Simulation summary

Q: What does r2SCAN give for a Ga atom (bonded to 5 O; 2.41 Å from the defect) at an O vacancy (charge 0; the missing O was bonded to 4 Ga; nearest metals Ga at 1.5 Å, Ga at 2.0 Å, Ga at 2.3 Å, Ga at 2.4 Å and Ga at 3.3 Å) in amorphous In-Ga-O with In:Ga = 1:5 (remark: such values missed their lab check; a learned potential made the glass)?
A: The ⁷¹Ga NMR quadrupolar coupling parameter C_Q is -13.7 MHz and the quadrupolar asymmetry parameter η_Q is 0.50.